## AlKO6Pt2 in C2/m
r²SCAN+rVV10 results
formation energy: -1.56 eV per atom

## pyrite-type FeTe2
DFT-PBE results
net magnetization: 0.00 μ_B/atom

## Fe2O4Sr in P21/c
r²SCAN+U results
density: 4.33 g/cm^3
energy relative to the most stable decomposition products: 2 meV atom⁻¹

## CuRbSe in P63/mmc
optB86b-vdW results
net magnetization: 0.00 μ_B/atom